First-principles data

crystal & symmetry & system & theory & Q_Bader(Gd), q = +1 [e] \\
\hline
cubic cadmium(II) sulfide & #216 & substitutional Gd impurity at the Cd site & DFT (r2SCAN) & 1.92 \\